Ag2ZnSnS4 in I-42m, Pb substituting for Sn, 1 in 4
functional: r2SCAN+rVV10
theoretical energy gap between occupied and unoccupied states: 0.167 eV

NbAu4, (0001) film, about 12 Å thick ({111} on the underlying cubic axes), with Ag for the outermost Au
functional: PBEsol
density of states within about 0.2 eV of the Fermi energy: 0.498 states/eV per atom

Fe2IrRh6 in C2/m, (001) facet, 12.9 Å film
functional: HSEsol
density of states within about 0.2 eV of the Fermi energy: 0.651 states/eV per atom
near-EF spin polarization: -5.72 %
maximum spin magnetic moment on a single atom: 3.642 Bohr magnetons

CsKO2 in C2/c, calcium on the potassium site, 1 in 8
functional: MACE-MPA-0 (machine-learned potential)
ΔE_sub: -1.77 eV

bridgmanite (MgSiO3) in Pnma, Br substituting for O (4-fold site), 1 in 24
functional: LDA
remark: doubtful: it includes the strain energy of another functional's geometry
ΔE_sub: 11.30 eV

triiron aluminide in I4/mmm, (100) facet, 4.0 Å film
functional: PBEsol+SOC
density of states within about 0.2 eV of the Fermi energy: 0.855 states/eV per atom
maximum spin magnetic moment on a single atom: 2.361 Bohr magnetons
largest single-atom μ_orb (magnitude): 0.066 Bohr magnetons

Ta2NbMo5 in I4/mmm, titanium on the niobium site, 1 in 4
functional: r²SCAN
lattice constant a: 4.520 Å
c: 12.78 Å
mean distance between the dopant and its 8 nearest neighbours: 2.751 Å
volume change per atom: -0.386 %

HfTi2N2 in Immm, (010) facet, 8.2 Å film
functional: HSE12s+SOC
workfunction: 3.04 eV